Calculated properties

1. amorphous In-Ga oxide (In:Ga = 3:1), O atom (bonded to 4 In; 3.82 Å from the defect) at interstitial H (charge -1; as a hydroxyl; nearest metals In at 2.5 Å, In at 2.5 Å, In at 2.6 Å, In at 2.8 Å and In at 3.2 Å): r²SCAN (remark: such values missed their lab check; a learned potential made the glass; metals trap two of the electrons, and in HSE06 such forms are almost never as stable as charge +1; includes a lasting rearrangement of the glass) ¹⁷O quadrupole coupling constant (C_Q) -3.57 MHz, ηQ 0.80
2. H_fcc/Ru(0001) at θ_H = 1, N atom (in C11H24HfN3, which has no bond to the surface; bonded to H, 2 C and Hf) of reacted HfCp(NMe2)3 (turned into C11H24HfN3 (with H from the slab, with no bond to the surface)), adsorbed at a surface density of 0.99 × 10¹⁴ per cm²: r2SCAN ΔSCF on r2SCAN+rVV10 geometries (remark: not checked against measurements; other products may be lower; the hole is probably overscreened in this small cell; a charge-transfer final state, so the main line may lie higher) core-level N 1s binding-energy shift (relative to N bonded to 2 C and Hf in gaseous HfCp(NMe2)3, a mean over 3 such atoms, after adding the adsorbate-free surface's work function) 3.03 eV, final-state (screening) part of the N 1s shift (relative to N bonded to 2 C and Hf in gaseous HfCp(NMe2)3, a mean over 3 such atoms, after adding the adsorbate-free surface's work function) -1.24 eV
3. Si(100)-(2×1), with one Cl on each dimer atom, etch step (*Si)2(*SiCl)SiCl → the surface without it + SiCl2(g) (SiCl2 leaving, with its neighbour's Cl; doped with P; P in place of a subsurface Si, two bonds from the site), 1.18 nm² cell: r2SCAN+rVV10 (remark: a state is metallic, and so sensitive to the k-mesh; the saddle covers only part of the step) zero-point energy change from initial to transition state -0.08 eV
4. isolated Ta(ads) on biaxially strained Au(111) (ε = −3%, compressive): r2SCAN+rVV10 (remark: the adatom is only metastable, as it can enter the surface; the adatom is metastable, as it's lower once it enters or rearranges the surface; functionals disagree on its spin) nearest-neighbour distance to Au at the preferred adsorption site 2.52 angstrom, adatom height at the lowest-energy site, relative to the outermost atom of the clean surface 1.73 angstrom, Bader charge at the most stable site 1.27 e, abs(μ_spin) on the adatom (Hirshfeld, lowest site) 1.32 μ_B
5. protonolysis reaction Sn(CH3)3I(g) + HI(g) → Sn(CH3)2I2(g) + CH4(g): ωB97X-D3(BJ) Sn–C bond distance (reacting bond, first reactant) 2.12 angstrom, Mayer bond order of the first reactant's reacting tin–carbon bond 1.05, Hirshfeld charge of Sn in the first reactant 0.48 e, internuclear distance of the reacting H–I bond in the second reactant 1.61 angstrom, MBO of the reacting H–I bond in reactant 2 0.99
6. the reaction CH2CCH(CH2)O* → CH2CH(O)CCH* + H* on Rh(100): rev-vdW-DF2 (remark: this method missed its lab check) transition-state energy relative to the adsorbed reactant 0.28 eV
7. amorphous GaZnO_x (Ga/Zn = 1/2), O atom (bonded to 1 Ga and 3 Zn; to 4 Zn without the defect; 3.75 Å from the defect) at interstitial H (charge +1; as a hydroxyl; nearest metals Zn at 2.3 Å, Zn at 2.4 Å, Ga at 2.6 Å, Zn at 2.7 Å and Zn at 3.1 Å): LAK on r2SCAN geometries (remark: such values missed their lab check; a learned potential made the glass; includes a lasting rearrangement of the glass) ¹⁷O quadrupole coupling constant (C_Q) -2.12 MHz
8. hydroxyl-terminated α-Al2O3(0001) at a bridging OH coverage of 15.3 nm⁻², surface O atom (bonded to H and 2 Al, and to Al of the adsorbate; donating 2 H bonds to O; 0.1 Å above the adsorbate-free surface's top heavy atom) beside the adsorbed product of the step O-H* + AlH3(NEtMe2) → O-AlH2(NEtMe2)* + H2, adsorbed at a surface density of 0.73 × 10¹⁴ per cm²: HSE06 ΔSCF on r2SCAN+rVV10 geometries (remark: its lab check passed, but had no case like this; the product may have lower forms) EB(O 1s) (adsorbate-free surface E_vac = 0, calibrated to one experimental line) 535.91 eV, O 1s relative binding energy (substrate line set to zero) 1.76 eV
9. bare monoclinic HfO2(-111), reaction HfCp(NMe2)3 → Hf(C5H5)(NMe2)2* + NMe2* (dissociative adsorption), lateral cell area of 1.31 nm²: ωB97M-V//r2SCAN+rVV10 (remark: r2SCAN+rVV10 missed its lab check on barriers; a higher saddle may lie on the way; the saddle covers only a later part of the step; the saddle covers only part of the step; the saddle may be that of another motion) reverse reaction barrier 1.02 eV
10. cuprite (cuprous oxide), chlorine-on-oxygen substitution, μ_tot(q = 0) = 1 μB, μ_tot(q = -1) = 0 μB, q = -1 in a metastable atomic configuration: r²SCAN (remark: it has rearranged away from the named sites; one charge is never the lowest (negative U); from an extrapolated curve; such barriers missed their lab check, and real ones can be far lower) classical hole trapping barrier from configuration-coordinate potential energy curves, defect charge -1 before capture 0.59 eV
11. Ni adatom on Mo(211): r2SCAN+rVV10 (remark: the slab's magnetism may be an artefact) nearest-neighbour distance to Mo at the preferred adsorption site 2.36 angstrom, adatom height at the lowest-energy site, relative to the outermost atom of the clean surface 0.97 angstrom, Bader charge at the most stable site -0.49 e, abs(μ_spin) on the adatom (Hirshfeld, lowest site) 0.01 μ_B
12. β-Si3N4(0001) with 6.0 NH2/nm² and 6.0 NH/nm², gain peak (mostly the N-H stretch of hydrogen-bonded NH2 bonded to Hf and Si) in the infrared difference spectrum (after less before, reacting groups only, field normal to the surface, 20 cm-1 line width) of the step N-H* + HfCl4 → N-HfCl3* + HCl, A_cell = 1.5 nm²: r2SCAN+rVV10 (remark: not checked against measurements; the product may have lower forms) increase in infrared intensity per cell (equivalent single line of the same height) 30 km/mol
13. Ge(110), with one H on each top Ge atom, etch step (*Ge)(*GeH)GeF2 + HF(g) + HF(g) → (*Ge)GeF3 + *GeH2 + HF(g) (HF breaking the Ge-Ge chain bond, with a second HF as the proton's relay; once the site has reacted with 1 HF), 1.36 nm² cell: HSE06-D3(BJ)//r2SCAN+rVV10 (remark: not checked against measurements; a better way to the gas may need less) E_des of the gaseous product 0.38 eV
14. bare hexagonal La2O3(0001), reaction LaCl3(py)* + pyridine(g) → LaCl3(py)2* (py = pyridine) at a top La atom (originally bonded to 6 O), 1.20 nm² cell: ωB97M-V//r2SCAN+rVV10 (remark: not checked against measurements; a state may be metastable) reaction energy ΔE for taking up the ligand -0.15 eV
15. breaking of the Zr-O bond in a cluster model of ZrO2, ZrF3-OZr(OH)3, by aqueous H2O2 along a pathway that preserves the latter's O-O bond, explicit solvation by 3 further H2O, 1 mol dm⁻³ etchant, mechanism in which the metal first coordinates the new ligand: ωB97M-V/C-PCM//B3LYP-D4 (remark: this method missed its lab check; includes the metal's uptake of water; the metal may hold too few waters; forms with a further bridge, which can be much lower, were left out) ΔG(TS4) vs. separated reactants (Zr–O cleavage, 25 °C) -109.7 kJ/mol
16. reaction Al(CH3)3* → Al(CH3)2* + CH3* on Al/Ni-terminated NiAl(110) precovered with 3.2 PF3 per nm², lateral cell area: 0.94 nm²: harmonic transition-state theory on RPBE//rev-vdW-DF2 (remark: it may split as it lands; the reactant is unbound in this method, so this means little) 200 °C forward rate constant, log10(k/s⁻¹) 11.3, 300 °C forward rate constant, log10(k/s⁻¹) 11.5, 400 °C forward rate constant, log10(k/s⁻¹) 11.7
17. bare GaSb(110), etch step NF3(g) → F (on 1 Ga) + NF2 (on 1 Sb) (NF3 breaking its N-F bond), 1.58 nm² cell: rev-vdW-DF2//r2SCAN+rVV10 (remark: not checked against measurements) ΔE_ads prior to reaction (< 0 when bound) -0.15 eV, relative energy of the product (separated reactants = 0) -2.11 eV
18. wurtzite Ga0.67Sc0.33N(0001) capacitor with short-circuited Cu(111) electrodes, 8 cation planes thick, ordered alloy with zigzag chains of the minority cation, fcc Cu strained to the film, abrupt single-domain model, at the interface the polarization points toward: r2SCAN+rVV10 (remark: not checked against measurements) interplanar distance from the film's interfacial cation layer to the nearest electrode plane 2.39 angstrom, vertical buckling in the electrode's terminating layer at the interface 0.38 angstrom, total Bader charge in the interface-side half of the electrode slab -2.21 e/nm², average atoms-in-molecules (AIM) charge q(N) of the film's outermost nitrogen -1.64 e, signed distance from the film's outermost cation plane to its outermost nitrogen atom (outward positive) -0.62 angstrom
19. aqueous Ge-O scission with HF as the etching species (Ge(OH)3-OGe(OH)3 cluster for GeO2), 1 extra explicit H2O, 1 M etchant, associative mechanism: PBE0-D3(BJ)/SMD//B3LYP-D4 (remark: this method missed its lab check) overall free-energy barrier ΔG‡ (25 °C, largest climb from the reactants or any earlier minimum) 37.5 kJ/mol, log10 of the Eyring rate constant per bond (s⁻¹) at 25 °C and 1 M etchant 6.2
20. amorphous Ga-Zn oxide (Ga:Zn = 1:5), Ga atom (bonded to 4 O at 1.81 to 1.91 Å), defect-free, quenched sample 3: LAK on r2SCAN geometries (remark: such values missed their lab check; a learned potential made the glass) C_Q(⁷¹Ga) 22.2 MHz
21. B1-phase ZnO with Na occupying 4.17% and B occupying 4.17% of cation sites, cell and ions relaxed to zero stress, single Zn44Na2B2O48 SQS cell: r²SCAN (remark: the same calculation in r2SCAN+rVV10 missed its lab check) energy relative to the wurtzite-type (B4) structure 193.2 meV per formula unit
22. scission of the hafnium–oxygen bond of Hf(OH)3-OTi(OH)3, a cluster model of doped or mixed HfO2, by H3PO4 in water, explicit solvation by 3 further H2O, 1 mol dm⁻³ etchant, mechanism in which the metal first coordinates the new ligand: ωB97M-V/SMD//B3LYP-D4 (remark: this method missed its lab check; the metal has fewer neighbors than in many solids, so may react far more easily than its film; the metal may hold too few waters; ωB97M-V's barriers on metals are below measured ones; forms with a further bridge, which can be much lower, were left out) gas-phase electronic component of the free-energy barrier at 25 °C 96.9 kJ/mol, continuum solvation contribution to ΔG‡ at 25 °C -47.4 kJ/mol, ZPE contribution to ΔG‡ at 25 °C 11.2 kJ/mol, thermal contribution to the activation enthalpy (excluding zero-point energy) at 25 °C -6.6 kJ/mol, entropic contribution (−TΔS‡) to the Gibbs free energy of activation at 25 °C 14.0 kJ/mol
23. freestanding ZrO2 membrane with (001) faces and 6 cation layers, derived from the antipolar orthorhombic Pbca polymorph, hkl with respect to a = 10.1 Å, b = 5.3 Å, c = 5.1 Å, bare surfaces, 1 Ge on Zr sites per 53 Å² supercell, dopants at the film centre: one-shot HSE06 on r2SCAN+rVV10 orbitals and geometries (remark: not checked against measurements; the k-mesh can miss a band edge) ionization energy of the surface with the higher vacuum level 7.84 eV, ionisation energy on the lower-vacuum-level side 7.70 eV, electron affinity (EA) at the higher-vacuum-level face 2.81 eV, EA (lower-vacuum-level face) 2.66 eV, theoretical electronic band gap (counting any surface states) 5.03 eV
24. amorphous phase of In-Ga-Zn-O with 4:1:1 cation stoichiometry, O atom (bonded to 2 In and 1 Ga; 3.33 Å from the defect) at interstitial H (charge -1; as H on metal; nearest metals Zn at 1.6 Å, In at 1.9 Å, Ga at 2.8 Å, In at 2.9 Å and Ga at 3.0 Å): LAK on r2SCAN geometries (remark: such values missed their lab check; a learned potential made the glass; usually not the lowest form at this charge; includes a lasting rearrangement of the glass) ¹⁷O quadrupole coupling constant (C_Q) 2.15 MHz
25. (100)-oriented Si0.5Ge0.5 with a 2×1 surface whose dimer atoms each carry one F, etch step F2(g) → F (on a further Si) + F (on the site's neighbour Ge and a further Ge), with the surface's Ge-Ge parted (the first reaction of F2 near the Si-Ge back bond of (*Ge)2(*GeF)SiF), at a site with one Si that starts bonded to F at 1.59, Ge at 2.38, Ge at 2.39 and Ge at 2.46 Å, 1.22 nm² cell: r2SCAN+rVV10 (remark: this method missed its lab check on barriers; another bond may react more easily; one random arrangement of the alloy) forward barrier from the adsorbed state 0.05 eV, saddle-point energy relative to the separated-reactant asymptote -0.20 eV, activation energy of the reverse reaction 5.18 eV, overall barrier height (largest energy of any state relative to any preceding state) 0.05 eV
26. uncovered (110) surface of TiO2 with the rutile structure, ordered monolayer of the phosphonic acid C10H6F17O3P (R-PO(OH)2 → RPO3H* + H*, R = 1H,1H,2H,2H-perfluorodecyl, H* on a surface anion): BEEF-vdW on rev-vdW-DF2 geometries (remark: not checked against measurements; sensitive to the slab's thickness; a small difference, which magnifies errors) reaction energy per additional molecule as coverage goes from 2.09 to 2.61 nm⁻² (negative if favourable) -2.4 eV, reaction energy per additional molecule as coverage goes from 2.61 to 3.49 nm⁻² (negative if favourable) -1.2 eV
27. F-43m GaSb containing 5.5×10²⁰ cm⁻³ of Mg_Ga defects (3.12% of Ga sites), periodic dopant array, charge state q = 0, cell fixed to the undoped r2SCAN+rVV10 lattice, no SOC: TASK on r2SCAN geometries (remark: the same calculation in HSE06 missed its lab check) theoretical doping-induced change in the separation of the host-like conduction and valence band edges 0.036 eV
28. solid C6H18AsCl2NSi2 (SMILES C[Si](C)(C)N([As](Cl)Cl)[Si](C)(C)C), molecular crystal, space group P-1, 2 formula units per primitive cell: PBE0-D4//rev-vdW-DF2 (remark: the same calculation in rev-vdW-DF2 missed its lab check on differences between like compounds; melting and decomposition are ignored) log10(p_vap/Pa) at 25 °C 1.0, log10(p_vap/Pa) at 50 °C 2.2, log10(p_vap/Pa) at 100 °C 4.0, log10(p_vap/Pa) at 150 °C 5.3, solid–vapour equilibrium temperature at 1 Torr 322 K
29. F_O-doped cubic SrTiO3 (Pm-3m) at 2.08% O-site occupancy (1.0×10^21 cm^-3), periodic dopants in the neutral charge state, lattice vectors of the r2SCAN-relaxed undoped host: r²SCAN (remark: not checked against measurements; forms that distort the whole host were lower) Δ(EF − E_CBM) on switching on spin-orbit coupling for the pristine host in the rigid-band approximation (RBA) at the same n-type carrier density 0.010 eV
30. monoclinic ZrO2 (P21/c), Mg on Zr's site next to a vacancy of O, charge -1, spin 1/2, on the O site with 3 Zr at a mean 2.09 Å, about C1 symmetry, nucleus: Zr with 6 O at 2.04 to 2.26 Å, with the most spin: r2SCAN on HSE06 geometries (remark: hardly checked against measurements for such a metal; much of the isotropic part may be the PAW potential's error; the isotropic part is numerically unsure by about 3 MHz; the orbital term is left out, and may be large; the isotropic part lacks core polarization; in a test radical the isotropic part was over 25% off the all-electron value) a_iso(⁹¹Zr) -97.4 MHz
31. O2 interstitial in amorphous Ga2O3, average over sites adjacent to voids: r²SCAN (remark: a learned potential made the glass; not checked against measurements; only 4 of 8 sites gave a value; it may sooner change its charge at most sites; a lower hop is often missed; one hop doesn't show how mobile it is; the sites that gave a value needn't be typical) smallest site-to-site hopping barrier of O2 (one hop, charge 0) 2.61 eV
32. a Si vacancy near the interface of SiO2 on relaxed Si0.25Ge0.75(001), 0.2 Å into the amorphous SiO2 from interface 1, at a site bonded to 2 O + 2 Si: TASK (remark: one site in one model; the defect moves or rebonds away from this site; includes a wider rearrangement of the stack; not converged with the cell's size; the same calculation in HSE06 missed its lab check) 0/-2 CTL relative to the Si0.25Ge0.75 VBM 0.81 eV